First-principles data

## AlTi₂C [P6₃/mmc], migration of the vanadium interstitial
r²SCAN results
m_V, lowest-energy state: 2.06 μ_B
relaxation volume Ω_rel of the lowest-energy state: 11.7 Å3
d_min(V-Al) in the lowest-energy configuration: 2.39 angstrom
d_min(V-Ti) in the lowest-energy configuration: 2.61 angstrom

## Al₂Au [Fm3̄m], vacancy-mediated migration of vanadium, on Al's site, paired with a vacancy of Al
PBEsol on r²SCAN geometries results
m_V, lowest-energy state: 1.08 μ_B